Calculated properties

Q: What does r2SCAN+rVV10 give for Te on Se's site in GeAsSe (Pnna)?
A: The minimum Te–Ge interatomic distance in charge state 0 is 2.55 Å and the Te displacement from the ideal lattice site, charge state 0 is 0.17 Å.